r2SCAN gives a sheet of NbS2 (two layers, parallel, S over S) a WF of 5.49 eV.

r2SCAN gives a free-standing 2D crystal of TaS2 a WF of 6.03 eV.

rev-vdW-DF2 predicts that a sheet of C (two layers, parallel, C over C) (remark: doubtful) has a WF of 4.42 eV.